Q: What does r²SCAN+U give for NiZnP2O7 in P21/c?
A: The modulus of the nickel nuclear quadrupole coupling e²Qq/h is 9.30 MHz and the highest nuclear quadrupole resonance frequency of nickel is 4.71 MHz.

Task: estimate the r²SCAN result for Na2CuAlAs2 in Ibam.
Answer: modulus of the copper nuclear quadrupole coupling e²Qq/h 2.60 MHz, highest nuclear quadrupole resonance frequency of copper 1.32 MHz, EFG V_zz (Al) -0.30 ×10²¹ V/m², quadrupole asymmetry parameter for aluminum 0.38, modulus of the aluminum nuclear quadrupole coupling e²Qq/h 1.05 MHz and highest nuclear quadrupole resonance frequency of aluminum 0.307 MHz

Task: estimate the r²SCAN result for Sn2In3PdSr3 in P-62m.
Answer: modulus of the palladium nuclear quadrupole coupling e²Qq/h 18.6 MHz, highest nuclear quadrupole resonance frequency of palladium 5.57 MHz, EFG V_zz (In) -8.59 ×10²¹ V/m², quadrupole asymmetry parameter for indium 0.02, modulus of the indium nuclear quadrupole coupling e²Qq/h 160 MHz and highest nuclear quadrupole resonance frequency of indium 26.7 MHz

Q: What does r²SCAN+rVV10 give for GaInMgSe4 in I-4?
A: The modulus of the indium nuclear quadrupole coupling e²Qq/h is 8.38 MHz, the highest nuclear quadrupole resonance frequency of indium is 1.40 MHz, the EFG V_zz (Ga) is -0.32 ×10²¹ V/m², the quadrupole asymmetry parameter for gallium is 0.00, the modulus of the gallium nuclear quadrupole coupling e²Qq/h is 1.33 MHz and the highest nuclear quadrupole resonance frequency of gallium is 0.664 MHz.

Task: estimate the r²SCAN result for barite-type BeBaF4.
Answer: modulus of the beryllium nuclear quadrupole coupling e²Qq/h 0.161 MHz and highest nuclear quadrupole resonance frequency of beryllium 0.083 MHz

Q: What does r²SCAN give for Al4GaCu3La2 in P-4m2?
A: The modulus of the gallium nuclear quadrupole coupling e²Qq/h is 26.0 MHz and the highest nuclear quadrupole resonance frequency of gallium is 13.0 MHz.

Task: estimate the r²SCAN result for Tl2NaKO2 in Cm.
Answer: modulus of the sodium nuclear quadrupole coupling e²Qq/h 3.40 MHz and highest nuclear quadrupole resonance frequency of sodium 1.70 MHz

Q: What does r²SCAN give for ReRb2O2F4 in Cmc21?
A: The modulus of the oxygen nuclear quadrupole coupling e²Qq/h is 1.09 MHz and the highest nuclear quadrupole resonance frequency of oxygen is 0.300 MHz.